Calculated properties

SiC [P63mc], Bi on Si's site at the stacking fault (4,1) on (0001), 4H polytype, Zhdanov numbers counted towards the Si face, charge +1 / r2SCAN (VASP) / Bader charge on Bi at the site closest to the fault plane: 1.3 e / closest bismuth–carbon contact at the position nearest the plane of the fault: 2.136 Å / off-center displacement of Bi at the site closest to the fault plane: 0.00 Å / net atomic charge of Bi from Bader analysis, far from the fault: 1.3 e / smallest bismuth–carbon separation well away from the fault: 2.138 Å / off-center displacement of Bi far from the fault: 0.00 Å
sinoite (disilicon dinitride oxide), N vacancy (V(N)), μ_tot(q = 0) = 1 μB, μ_tot(q = -1) = 0 μB / HSE06 + one-dimensional multiphonon theory (remark: the same atoms are lower as another defect; other routes probably dominate; such values missed their lab check badly, and real capture can be far faster) / direct non-radiative multiphonon capture cross-section for holes at 300 K, defect initially in charge state -1: 4.9e-22 cm² / direct non-radiative multiphonon capture cross-section for holes at 150 K, defect initially in charge state -1: 2.9e-22 cm² / direct non-radiative multiphonon capture cross-section for holes at 450 K, defect initially in charge state -1: 1.8e-21 cm² / direct multiphonon hole capture coefficient at 300 K for the defect in charge state -1: 3.8e-15 cm³/s / E_a(σ_p) near 300 K, q = -1 before capture: 0.06 eV
clean TiN(100) surface, O atom (bonded to C, and to Ti of the surface) of intact adsorbed butanal, at a coverage of 0.86/nm² / r2SCAN+rVV10 / O-C bond distance: 1.43 Å / length of the O-Ti bond to the substrate: 1.83 Å / Δz above the uppermost heavy atom of the adsorbate-free surface: 1.9 Å
isolated neutral Al–Re atom pair, ΔE = E_pair − ΣE_atom, lowest electronic state identified / scalar-relativistic LDA (remark: not checked against measurements; lacks spin-orbit coupling, which matters here) / E_int at R = 0.9 Å: 174.4 eV / E_int at R = 1 Å: 110.2 eV / E_int at R = 1.1 Å: 69.80 eV / E_int at R = 1.2 Å: 44.71 eV / E_int at R = 1.3 Å: 28.70 eV / E_int at R = 1.4 Å: 18.39 eV